Q: What does DFT (PBEsol) give for Ti2GeSi3 (C2) (-4.5% biaxial strain in the (001) plane, other dimensions held)?
A: The mean density of states in a window of roughly ±0.2 eV centred on EF is 0.362 states/eV per atom and the average in-plane stress (tensile positive) is -20.48 GPa.

Q: What does DFT (PBE) give for Cr₄OSe₃Cl₄ (Pmm2, No. 25) (constrained to the Cr₄OS₃Cl₄ lattice)?
A: The mean density of states in a window of roughly ±0.4 eV centred on EF is 0.189 states/eV per atom, the spin polarization ratio near the Fermi energy is 92.65 % and the maximum local spin moment is 3.394 μB.

Q: What does DFT (PBEsol) give for Zn₃PbS₄ (P3m1, No. 156)?
A: The directional harmonic mean hole mass ⟨1/mh*⟩⁻¹ is 0.592 m_0.

Task: estimate the rev-vdW-DF2 result for GeSc₂SeTe₃ (R3m, No. 160).
Answer: mean density of states in a window of roughly ±0.2 eV centred on EF 0.932 states/eV per atom

Task: estimate the PBE+D3(BJ) result for Pt3SSe5 (R3) (+1.5% biaxial strain in the (0001) plane).
Answer: elastic strain energy 5.359 meV/atom and average in-plane stress (tensile positive) 2.900 GPa

Task: estimate the HSE06@PBE result for ordered Sn₀.₅Si₀.₅O₂ (F4̄3m, No. 216).
Answer: calculated E_gap 4.69 eV

Task: estimate the DFT-LDA result for ordered Hg₀.₂₅Cd₀.₇₅S (P3m1, No. 156) (constrained to the HgZn₃S₄ lattice).
Answer: me* 0.08 m_0

Task: estimate the revTPSS result for ordered Sc₀.₂₅In₀.₂₅Al₀.₅N (I4̄, No. 82) (-3% (001) biaxial strain).
Answer: calculated E_gap 2.48 eV

Q: What does DFT-LDA give for Hg₂MgS₃ (P3m1, No. 156)?
A: The second-order elastic constant C33 is 90.09 GPa, the second-order elastic constant C44 is 13.40 GPa, the Voigt-Reuss-Hill Poisson ratio ν_VRH is 0.389, the longitudinal sound speed in the polycrystalline material is 3.749 km s⁻¹, the transverse sound velocity vt of the polycrystalline aggregate is 1.601 km s⁻¹ and the θD from elastic constants is 186.2 K.

Q: What does DFT (PBEsol) give for TiCuRbN₂ (P4̄m2, No. 115) (uniaxial strain ε = +1.5% along [001]) (remark: doubtful)?
A: The axial stress under uniaxial loading (tensile positive) is 1.582 GPa.

Task: estimate the DFT (PBEsol) result for HfSi₃O₈ (R3m, No. 160) (constrained to the GeSi₃O₈ lattice) (remark: doubtful).
Answer: mean distance between the hafnium site and the 4 closest atoms 1.853 Å

Q: What does DFT (PBEsol) give for CPb3 (P-4m2) (+2% biaxial strain in the (001) plane)?
A: The lattice strain perpendicular to the (001) planes is -1.586 %.

Task: estimate the LDA (VWN) result for rock-salt NbC (Fm-3m).
Answer: mean density of states in a window of roughly ±0.2 eV centred on EF 0.372 states/eV per atom and mean Fermi velocity ⟨vF⟩ 7.971 10⁵ m/s

Q: What does DFT (PBE) give for MgKAs (P4/nmm, No. 129) (+1.5% (100) biaxial strain)?
A: The volume per atom is 28.2 Å³ per atom.

Q: What does PET-OMAD-S (machine-learned potential) give for CuPt-ordered In₀.₅Ga₀.₅As (R3m, No. 160) (remark: without LO-TO splitting)?
A: The maximum zone-center phonon frequency (no LO-TO splitting) is 240 cm-1.

Q: What does PBE+D3(BJ) give for zirconium tetrachloride (P2/c, No. 13) (+2.4% [100] uniaxial strain, lateral dimensions fixed)?
A: The elastic strain energy is 0.418 meV/atom and the axial stress under uniaxial loading (tensile positive) is 0.370 GPa.